Calculated properties

the study of adsorption in HSE06 (starting from r²SCAN's structures) run on SrZn7O8 (strontium zinc oxide) (P3m1), (11-20) surface finished: Ead of H using HSE06 = 0.47 eV
the study of adsorption in HSE06 (starting from r²SCAN's structures) run on KRh2As2 (potassium rhodium arsenide) (I4/mmm), (001) surface finished: Ead of H using HSE06 = 0.64 eV, E_ads of CO (HSE06) = -0.242 eV, atomic hydrogen adsorption energy minus CO adsorption energy with the HSE06 hybrid functional = 0.88 eV
the study of adsorption in HSE06 (starting from r²SCAN's structures) run on Zr23S32 (zirconium sulfide) (P1), (001) surface (remark: on one of two sides that nearly tie) finished: Ead of H using HSE06 = 0.11 eV
the study of adsorption in HSE06 (starting from r²SCAN's structures) run on Y2NiZn (Fm-3m), (110) surface finished: Ead of H using HSE06 = -0.87 eV, E_ads of CH3 (HSE06) = -0.09 eV, atomic hydrogen adsorption energy minus CH3 adsorption energy with the HSE06 hybrid functional = -0.78 eV
the study of adsorption in HSE06 (starting from r²SCAN+rVV10's structures) run on TlGe3SbTe5(11-20) surface (R3m) (remark: at this coverage) finished: Ead of H using HSE06 = 0.53 eV
the study of adsorption in HSE06 (starting from r²SCAN's structures) run on Zr2Ni2Hg (P4/mbm), (110) surface finished: Ead of H using HSE06 = -1.05 eV
the study of adsorption in HSE06 (starting from r²SCAN's structures) run on AlB2-type TaB2(0001) surface finished: Ead of H using HSE06 = -1.118 eV
the study of adsorption in HSE06 (starting from r²SCAN's structures) run on intermetallic Rb2Au17(10-11) surface (R-3m) (remark: on one of two sides that nearly tie) finished: Ead of H using HSE06 = -0.194 eV, E_ads of CO (HSE06) = -0.47 eV, atomic hydrogen adsorption energy minus CO adsorption energy with the HSE06 hybrid functional = 0.28 eV